DFT results

LDA run on SeTeTi in P6₃mc finished: energy of formation = -0.96 eV/atom
PBEsol run on AuIn₂Ni in P-3m1 finished: energy of formation = -0.18 eV/atom
OFR2 run on Ca₂CdO₃ in Immm finished: energy of formation = -2.43 eV/atom
SCAN run on Hg2Sn4Se5Te in P3m1 (remark: doubtful: it includes the strain energy of another functional's geometry) finished: energy of formation = -0.24 eV/atom
PET-OMat-S+D3(BJ) (machine-learned potential) run on ClI₃Sb₄Te₄ in Cm finished: energy of formation = -0.43 eV/atom
r²SCAN+rVV10 run on Cu₂RhTi in I4/mmm finished: energy of formation = -0.42 eV/atom
vdW-DF-cx run on AgLa₅ in P4/mmm finished: energy of formation = -0.08 eV/atom
MACE-MPA-0 (machine-learned potential) run on C₄InScZr₂ in Cmmm finished: energy of formation = -0.10 eV/atom
PET-OMAD-S (machine-learned potential) run on BaZnAg2Ga in I4mm finished: energy of formation = -0.25 eV/atom
BEEF-vdW run on AlCuNi in P4mm finished: energy of formation = -0.23 eV/atom
AM05 run on CaMg₆Sc in P-6m2 (remark: doubtful: it includes the strain energy of another functional's geometry) finished: energy of formation = -0.03 eV/atom
rev-vdW-DF2 run on AsNi₆Sn in P4/mmm finished: energy of formation = -0.18 eV/atom